## bare bixbyite In₂O₃(111) surface, reaction In* + 3 Hhfac(g) → In vacancy holding 3 H + In(hfac)3(g) at a top In atom (originally bonded to 5 O), 1.78 nm² surface cell
r2SCAN+rVV10 results
remark: this method missed its lab check on which materials etch
overall reaction energy per atom removed: -1.48 eV

## 2-atom Cu cluster on TiN(111), with a full layer of O in the places of the next N, and H on one O in three, best structure from the search, no reaction with the substrate
r2SCAN+rVV10 results
remark: this method missed its lab check; the intact adatom is only metastable; an idealized termination
binding energy per atom against isolated adatoms (positive if bound): 0.72 eV
energy to detach one atom as an isolated adatom: 1.43 eV

## Si(100)-(2×1):F with one F per dimer Si atom, recoil ejection of SiF from the surface, single 8.553 eV recoil event, entire SiF fragment knocked perpendicularly away from the surface, initially held by 3 Si–Si bonds with its Si atom 1.51 Å lower than the highest atom, lateral cell area 1.18 nm², 0 K
r2SCAN molecular dynamics results
rise of the SiF (at 101.93 fs): 3.56 Å
rise of the SiF (at 124.7 fs): 4.04 Å

## InP(100)-(2×2), ending in P dimers with one H each, surface P atom (bonded to P and 2 In; level with the surface's top heavy atom; one of 4 alike)
PBEsol ΔSCF on r2SCAN+rVV10 geometries results
remark: its lab check passed, but had no case like this
core-level P 2p3/2 binding energy (from the vacuum level, calibrated to one measured line): 133.55 eV
core-level P 2p3/2 binding-energy shift (relative to the substrate's own line): 0.20 eV

## a single Rh adatom at an A step (with a square microfacet), with Ge in every second site of its edge, of Rh(111)
r2SCAN+rVV10 results
remark: this method missed its lab check on barriers; the adatom is metastable, as it's lower once it enters or rearranges the surface; the slab's magnetism may be an artefact; the added element's arrangement is assumed
hopping barrier on the upper terrace: 0.103 eV
hopping barrier along the step's foot: 0.714 eV
barrier for descending the step by a hop, from its upper edge: 0.706 eV
Ehrlich-Schwoebel barrier by a hop (descent saddle less terrace saddle): 0.357 eV
barrier for descending the step by exchange, from its upper edge: 0.055 eV
Ehrlich-Schwoebel barrier by exchange (descent saddle less terrace saddle): -0.294 eV

## bare Ru(0001), (1-ethyl-1,4-cyclohexadiene)(ethylbenzene)ruthenium adsorbed on a full inhibitor layer of ethanol (bound by EtOH → C2H5O* + ½ H2; 5.7 per nm²), less one molecule per cell,, 1.57 nm² cell, gas at 10 Pa
transition-state theory on r2SCAN+rVV10 results
remark: not checked against measurements; the inhibitors move aside, over an unknown barrier; with estimated vibrations
log10 of the equilibrium fractional coverage by the intact molecule, ignoring reactions (250 °C): -9.7

## amorphous indium zinc oxide with an atomic In:Zn ratio of 1:1, O atom (bonded to 3 In; 3.61 Å from the defect) at an O vacancy (charge +2; the missing O was bonded to 4 In; nearest metals In at 2.3 Å, In at 2.3 Å, In at 2.3 Å, In at 2.5 Å and In at 3.3 Å)
HSE06 on r2SCAN geometries results
remark: such values missed their lab check; a learned potential made the glass; the structure isn't a minimum in HSE06; includes a lasting rearrangement of the glass
quadrupole coupling C_Q of ¹⁷O: 4.35 MHz

## cyclo[CH(CH₃)CH₂CH₂CH₂CH₂] on Si-terminated PtSi(011) (axes b < a < c)
rev-vdW-DF2 results
remark: this method missed its lab check on binding energies
harmonic free energy of adsorption at 10 Pa (200 °C): 0.70 eV
harmonic free energy of adsorption at 10 Pa (300 °C): 0.94 eV
harmonic free energy of adsorption at 10 Pa (400 °C): 1.18 eV

## otherwise H-covered Si(001)-2×1, reaction SiH2Cl* + H* → SiH2* + HCl(g) (elimination from an adsorbed fragment; the group's Cl leaves with the other site's H, and its Si atom bonds to that site) at neighbouring atoms of two dimers in one row (Ge-SiH2Cl and Ge-H), 2.36 nm² cell
RPBE//r2SCAN+rVV10 results
remark: not checked against measurements
reaction energy (to the separated products): 1.49 eV
reaction energy (to the adsorbed products, before desorption): 1.60 eV
desorption energy of the gaseous product: -0.11 eV

## gaseous RhCl(NH2)⁺, triplet, cation of: amidochlororhodium
ωB97M-V//ωB97X-D3(BJ) results
remark: the singlet is spin-contaminated, so the true gap is probably about twice this
electronic energy of the singlet relative to the triplet: 0.08 eV

## amorphous phase of In-Ga-Zn-O with 2:3:1 cation stoichiometry, O atom (bonded to 3 Ga at 1.83 to 1.87 Å), sample 2, generated by quenching, no defect introduced
r2SCAN with semicore states results
remark: such values missed their lab check; a learned potential made the glass
quadrupole coupling C_Q of ¹⁷O: 6.44 MHz

## gas-phase dissociative ionization e⁻ + HfCl3(NHMe) → HfCl3 + NHMe⁺ (rearranged) + 2 e⁻
B2GP-PLYP-D3(BJ)//ωB97X-D3(BJ) results
remark: not checked against measurements
thermochemical threshold energy at 0 K: 10.44 eV